| compound | symmetry | method | calculated least direct gap [eV] |
|---|---|---|---|
| monoclinic C<sub>12</sub>H<sub>10</sub>Br<sub>2</sub>FeN<sub>2</sub>O<sub>6</sub> | P2<sub>1</sub>/c | HSE06 hybrid DFT | 2.25 |